With LDA, we obtain for HfV3C4 (Pm-3m) a volume per atom of 9.4 Å3/atom.

With TM, we obtain for MgYAuGa (F-43m) an E_form of -0.61 eV/atom.

With PET-OMat-S (machine-learned potential), we obtain for Mo3AsP2 (P-6m2) an E_form of -0.53 eV/atom.

Calculations on Hf2Ti2In (Immm) with HSE12 yield a volume per atom of 20.2 Å3/atom.

With r²SCAN, we obtain for Au3SnSb2 (I4/mmm) a ρ of 11.36 g cm⁻³, a nearest-neighbor distance averaged over all atoms of 2.794 Å, an a-axis length of 4.004 Å, a unit-cell edge length c of 17.38 Å and an average Sn-site bond length (6 nearest neighbors) of 2.870 Å.

With HSE06, we obtain for TlBiSTe (R3m) (on the lattice of KBiSTe) a theoretical direct band gap of 1.030 eV.

With SG4, we obtain for TiNb (I4/mmm) a density of electronic states g(E) within roughly 0.2 eV on either side of the Fermi level of 1.777 states/eV per atom.

With HSE06+D3(BJ), we obtain for SbAs3O4F4 (P1) a theoretical direct band gap of 5.465 eV.